Computed values

orthorhombic Cs2LiPO4 (Cmc2_1, #36)
functional: G0W0 from r2SCAN (with r2SCAN's spin-orbit coupling added)
theoretical lowest direct G₀W₀ quasiparticle gap including SOC: 7.99 eV
theoretical G₀W₀+SOC gap difference Eg(direct) − Eg(fundamental): 0.01 eV

monoclinic Na2Pb2O3 (C2/c, #15)
functional: G0W0 from r2SCAN (with r2SCAN's spin-orbit coupling added)
theoretical lowest direct G₀W₀ quasiparticle gap including SOC: 4.08 eV
theoretical G₀W₀+SOC gap difference Eg(direct) − Eg(fundamental): 0.19 eV

tetragonal CsSnICl2 (P4/mbm, #127)
functional: G0W0 from r2SCAN (with r2SCAN's spin-orbit coupling added)
theoretical lowest direct G₀W₀ quasiparticle gap including SOC: 1.48 eV
theoretical G₀W₀+SOC gap difference Eg(direct) − Eg(fundamental): 0.00 eV

CsGaSe2-mC16 (C2/c, #15)
functional: G0W0 from r2SCAN (with r2SCAN's spin-orbit coupling added)
theoretical lowest direct G₀W₀ quasiparticle gap including SOC: 4.39 eV
theoretical G₀W₀+SOC gap difference Eg(direct) − Eg(fundamental): 0.04 eV

cubic Na6MgCH4Cl8 (F-43m, #216)
functional: G0W0 from r2SCAN
theoretical lowest direct G₀W₀ quasiparticle gap including SOC: 8.46 eV
theoretical G₀W₀+SOC gap difference Eg(direct) − Eg(fundamental): 0.04 eV

hexagonal AuScO2 (P6_3/mmc, #194)
functional: G0W0 from r2SCAN (with r2SCAN's spin-orbit coupling added)
theoretical lowest direct G₀W₀ quasiparticle gap including SOC: 3.24 eV
theoretical G₀W₀+SOC gap difference Eg(direct) − Eg(fundamental): 0.00 eV

CsBrCl2 (R-3m)
functional: G0W0 from r2SCAN (with r2SCAN's spin-orbit coupling added)
theoretical lowest direct G₀W₀ quasiparticle gap including SOC: 5.39 eV
theoretical G₀W₀+SOC gap difference Eg(direct) − Eg(fundamental): 0.26 eV

rhombohedral RbTlBi2S4 (R-3m, #166)
functional: G0W0 from r2SCAN (with r2SCAN's spin-orbit coupling added)
theoretical lowest direct G₀W₀ quasiparticle gap including SOC: 1.04 eV
theoretical G₀W₀+SOC gap difference Eg(direct) − Eg(fundamental): 0.00 eV

K2BaSiTe4 (I-42m)
functional: G0W0 from r2SCAN (with r2SCAN's spin-orbit coupling added)
theoretical lowest direct G₀W₀ quasiparticle gap including SOC: 2.43 eV
theoretical G₀W₀+SOC gap difference Eg(direct) − Eg(fundamental): 0.00 eV

orthorhombic ZnBe2I4Br2 (Ibam, #72)
functional: G0W0 from r2SCAN (with r2SCAN's spin-orbit coupling added)
theoretical lowest direct G₀W₀ quasiparticle gap including SOC: 5.42 eV
theoretical G₀W₀+SOC gap difference Eg(direct) − Eg(fundamental): 0.00 eV

orthorhombic RbCl5 (Fmm2, #42)
functional: G0W0 from r2SCAN (with r2SCAN's spin-orbit coupling added)
theoretical lowest direct G₀W₀ quasiparticle gap including SOC: 3.69 eV
theoretical G₀W₀+SOC gap difference Eg(direct) − Eg(fundamental): 0.04 eV

CdMoTeO6 (P-421m)
functional: G0W0 from r2SCAN (with r2SCAN's spin-orbit coupling added)
theoretical lowest direct G₀W₀ quasiparticle gap including SOC: 5.07 eV
theoretical G₀W₀+SOC gap difference Eg(direct) − Eg(fundamental): 0.06 eV